{"compound": "non-crystalline HfO₂ carrying OH at 6.7 nm⁻²", "system": "recoil ejection of Hf(OH) from the surface, Hf(OH) given 21.96 eV along the outward surface normal as one unit, bound by 5 Hf-O bonds, Hf 3.64 Å beneath the top atom, 1.19 nm² cell, T = 0 K, one MD run, leaving fragment counted as the kicked atoms and any ligands that stayed on them, without those that detached", "method": "r2SCAN molecular dynamics", "remark": "may be off, as the trajectory didn't conserve energy well; a learned potential made the glass", "restoring force on the departing fragment at 11.8 fs [eV/Å]": 5.65, "restoring force on the departing fragment at 23.8 fs [eV/Å]": 6.93, "restoring force on the departing fragment at 35.8 fs [eV/Å]": 6.61, "restoring force on the departing fragment at 50.8 fs [eV/Å]": 4.28, "restoring force on the departing fragment at 65.8 fs [eV/Å]": 1.19, "restoring force on the departing fragment at 83.31 fs [eV/Å]": 5.11}